Simulation summary

Task: estimate the r²SCAN result for LaGa3Al2 in P-3m1.
Answer: ρ_ph(300 K) in the ab plane 13.37 uOhm cm, 300 K lattice-scattering resistivity along c 46.40 uOhm cm, electron-phonon coupling parameter 0.418 and electronic mean free path at T = 300 K 10.38 nm